Calculated properties

When a Ta dopant on a Ga site in CuAu-ordered Ga0.5Al0.5As (P-4m2, #115) (chemically ordered alloy) is calculated with r2SCAN with HSE06 band edges, the highest stable charge is 2 e and the lowest stable charge is 0.00 e.

When H on O's site in HfZrO4 (P21) (an ordered alloy, on the 2a site with 2 Zr + 1 Hf + 1 O neighbours at a mean 2.21 Å) is calculated with DFT-HSE06 (remark: the carriers may be the host's own; a further charge may be stable; this method missed its lab check), the highest stable charge is 1 e and the lowest stable charge is -1 e.

We ran r2SCAN with HSE06 band edges on H on S's site in zinc-blende CdS (F-43m) (remark: this method missed its lab check) and found that its highest stable charge is 1 e and its lowest stable charge is 0.00 e.

When a Rh dopant on a Ge site in zinc-blende Ge0.5Si0.5 (F-43m, #216) is calculated with DD-RSH-CAM, the highest stable charge is 1 e and the lowest stable charge is -1 e.

When Se on As's site in zinc-blende AlAs (F-43m) is calculated with r2SCAN with HSE06 band edges (remark: this method missed its lab check), the highest stable charge is 1 e and the lowest stable charge is 0.00 e.

We ran DFT-HSE06 on a P dopant on a Ti site in rutile (titanium dioxide) (remark: a further charge may be stable; this method missed its lab check) and found that its highest stable charge is 1 e and its lowest stable charge is 0.00 e.

When a Gd dopant on a Nb site in B-niobium pentoxide (C2/c, #15) is calculated with DD-RSH-CAM (remark: a further charge may be stable), the highest stable charge is 0.00 e and the lowest stable charge is -2 e.

We ran r2SCAN with HSE06 band edges on a Ru dopant on an Al site in rhombohedral aluminum fluoride (remark: a further charge may be stable) and found that its highest stable charge is 2 e and its lowest stable charge is -1 e.

We ran r2SCAN+rVV10 with HSE06 band edges on a C dopant on a N site in hexagonal boron nitride (remark: a further charge may be stable; this method missed its lab check) and found that its highest stable charge is 0.00 e and its lowest stable charge is -1 e.

We ran DD-RSH-CAM on a Si interstitial in polar orthorhombic hafnium oxide (Pca21, #29) (remark: a lower state may be missing; a further charge may be stable; this method missed its lab check) and found that its highest stable charge is 4 e.

When a Bi dopant on a Se site in 2H-tungsten diselenide is calculated with DD-RSH-CAM (remark: this method missed its lab check), the highest stable charge is 0.00 e and the lowest stable charge is -1 e.

We ran r2SCAN with HSE06 band edges on a Ti dopant on a Mg site in ordered Mg0.125Zn0.875Se (F-43m, #216) (chemically ordered alloy) (remark: a further charge may be stable; this method missed its lab check) and found that its highest stable charge is 2 e and its lowest stable charge is 0.00 e.

When Ga on Sn's site in rutile SnO2 (P42/mnm) is calculated with DFT-HSE06 (remark: the carriers may be the host's own; a charge may not be stable; not checked against measurements), the highest stable charge is 1 e.

We ran r2SCAN with HSE06 band edges on Sb on Al's site in Al7BN8 (Cm) (an ordered alloy, on the 4b site with 4 N neighbours at a mean 1.90 Å) and found that its highest stable charge is 2 e.

When a Cl interstitial in sinoite (disilicon dinitride oxide) is calculated with DFT-HSE06 (remark: a lower state may be missing; this method missed its lab check), the highest stable charge is 1 e and the lowest stable charge is -1 e.

When an Ag dopant on a Zn site in zinc-blende ZnTe is calculated with DFT-HSE06, the highest stable charge is 0.00 e and the lowest stable charge is -1 e.